DFT results

AuTe2Cl in Cmcm, holes by r2SCAN+SOC (remark: The undoped crystal's own electrons and holes change the coefficient by 10 μV/K or more up to 10²⁰ per cm³ at 300 K, up to 10²⁰ at 600 K and up to 10²⁰ at 900 K, and the second set's often at heavier doping and lower temperature too. Those values, of which some even have their sign reversed, hang on the overlap, and on giving electrons and holes the same relaxation time. r2SCAN can close a real gap. HSE06 gives these bands no gap) => S (600 K, doping 1e+18 cm⁻³) -4 μV K⁻¹
ScSnSe3 in Cmc21, electrons by HSE06+SOC => S (600 K, doping 1e+18 cm⁻³) 4 μV K⁻¹, S (600 K, doping 1e+19 cm⁻³) 4 μV K⁻¹
MgOs$_{3}$B$_{4}$ in Cmcm, conduction electrons by r2SCAN+SOC (remark: The undoped crystal's own electrons and holes change the coefficient by 10 μV/K or more up to 10²¹ per cm³ at 300 K, up to 10²¹ at 600 K and up to 10²¹ at 900 K, and the second set's often at heavier doping and lower temperature too. Those values, of which some even have their sign reversed, hang on the overlap, and on giving electrons and holes the same relaxation time. r2SCAN can close a real gap. HSE06 gives these bands no gap) => S (600 K, doping 1e+20 cm⁻³) 1 μV K⁻¹
Pb$_{2}$(C$_{2}$O$_{4}$)Cl$_{2}$ in C2/m, holes by HSE06+SOC => S (600 K, doping 1e+18 cm⁻³) 775 μV K⁻¹, S (600 K, doping 1e+19 cm⁻³) 576 μV K⁻¹, S (600 K, doping 1e+20 cm⁻³) 379 μV K⁻¹, S (600 K, doping 1e+21 cm⁻³) 188 μV K⁻¹
Cs2H6TeO6Cl2 in P21/c, electrons by HSE06+SOC => S (600 K, doping 1e+21 cm⁻³) -35 μV K⁻¹
LiSrBi in Pnma, electrons by HSE06+SOC => S (600 K, doping 1e+18 cm⁻³) -507 μV K⁻¹, S (600 K, doping 1e+19 cm⁻³) -388 μV K⁻¹, S (600 K, doping 1e+20 cm⁻³) -208 μV K⁻¹, S (600 K, doping 1e+21 cm⁻³) -75 μV K⁻¹
LuNbO4 in P2/c, holes by HSE06+SOC => S (600 K, doping 1e+18 cm⁻³) 712 μV K⁻¹, S (600 K, doping 1e+19 cm⁻³) 514 μV K⁻¹, S (600 K, doping 1e+20 cm⁻³) 321 μV K⁻¹, S (600 K, doping 1e+21 cm⁻³) 166 μV K⁻¹
In$_{2}$HfS$_{3}$ in P2$_{1}$/m, holes by HSE06+SOC => S (600 K, doping 1e+18 cm⁻³) -12 μV K⁻¹
ordered SnTe$_{0.2}$S$_{0.8}$ in C2/m, holes by r2SCAN+SOC (remark: The undoped crystal's own electrons and holes change the coefficient by 10 μV/K or more up to 10¹⁹ per cm³ at 300 K, up to 10¹⁹ at 600 K and up to 10²⁰ at 900 K, and the second set's often at heavier doping and lower temperature too. Those values hang on the gap, and on giving electrons and holes the same relaxation time. r2SCAN can close a real gap. HSE06 gives these bands no gap) => S (600 K, doping 1e+18 cm⁻³) 3 μV K⁻¹
ordered HgTe$_{0.8}$S$_{0.2}$ in R3m, holes by r2SCAN+SOC (remark: The undoped crystal's own electrons and holes change the coefficient by 10 μV/K or more up to 10¹⁹ per cm³ at 300 K, up to 10²⁰ at 600 K and up to 10²⁰ at 900 K, and the second set's often at heavier doping and lower temperature too. Those values, of which some even have their sign reversed, hang on the gap, and on giving electrons and holes the same relaxation time. r2SCAN usually makes a gap too narrow) => S (600 K, doping 1e+18 cm⁻³) -1 μV K⁻¹
ordered Bi$_{2}$Te$_{1.5}$Se$_{1.5}$ in R3m, conduction electrons by r2SCAN+SOC (remark: The undoped crystal's own electrons and holes change the coefficient by 10 μV/K or more up to 10¹⁹ per cm³ at 300 K, up to 10¹⁹ at 600 K and up to 10²⁰ at 900 K, and the second set's often at heavier doping and lower temperature too. Those values, of which some even have their sign reversed, hang on the gap, and on giving electrons and holes the same relaxation time. r2SCAN usually makes a gap too narrow. HSE06 gives these bands a gap of 0.17 eV) => S (600 K, doping 1e+18 cm⁻³) 21 μV K⁻¹, S (600 K, doping 1e+19 cm⁻³) -49 μV K⁻¹
SrLa$_{2}$F$_{8}$ in Cm, conduction electrons by HSE06+SOC => S (600 K, doping 1e+18 cm⁻³) -561 μV K⁻¹, S (600 K, doping 1e+19 cm⁻³) -364 μV K⁻¹, S (600 K, doping 1e+20 cm⁻³) -179 μV K⁻¹, S (600 K, doping 1e+21 cm⁻³) -53 μV K⁻¹
BaSb in P-62m, holes by HSE06+SOC => S (600 K, doping 1e+21 cm⁻³) 45 μV K⁻¹
AuSb$_{2}$S$_{2}$ in P2$_{1}$/m, holes by r2SCAN+SOC (remark: The undoped crystal's own electrons and holes change the coefficient by 10 μV/K or more up to 10²¹ per cm³ at 300 K, up to 10²¹ at 600 K and up to 10²¹ at 900 K, and the second set's often at heavier doping and lower temperature too. Those values hang on the overlap, and on giving electrons and holes the same relaxation time. r2SCAN can close a real gap. HSE06 gives these bands no gap) => S (600 K, doping 1e+18 cm⁻³) 4 μV K⁻¹, S (600 K, doping 1e+19 cm⁻³) 4 μV K⁻¹, S (600 K, doping 1e+20 cm⁻³) 4 μV K⁻¹
CaBi$_{2}$Te$_{4}$ in R$\bar{3}$m, holes by HSE06+SOC => S (600 K, doping 1e+21 cm⁻³) 46 μV K⁻¹
inverse spinel magnesium orthostannate in Imma, holes by HSE06+SOC => S (600 K, doping 1e+18 cm⁻³) 857 μV K⁻¹, S (600 K, doping 1e+19 cm⁻³) 658 μV K⁻¹, S (600 K, doping 1e+20 cm⁻³) 460 μV K⁻¹, S (600 K, doping 1e+21 cm⁻³) 262 μV K⁻¹